1. CdSr3F8 in C2/m: PET-MAD-S 1.6 (machine-learned potential) Hill-averaged shear modulus GH 28.40 GPa, Young's modulus (Voigt–Reuss–Hill average) 76.26 GPa, Poisson's ratio (Hill) 0.343, aggregate compressional wave velocity VP 4.997 km/s, transverse elastic wave velocity in the polycrystal 2.444 km/s, Debye temperature from elastic constants 328.9 K
2. ordered CoW0.5Mo0.5O4 in P2, #3: PET-OMat-S (machine-learned potential) Hill-averaged shear modulus GH 58.22 GPa, Young's modulus (Voigt–Reuss–Hill average) 153.7 GPa, Poisson's ratio (Hill) 0.320, aggregate compressional wave velocity VP 5.846 km/s, transverse elastic wave velocity in the polycrystal 3.007 km/s, Debye temperature from elastic constants 446.8 K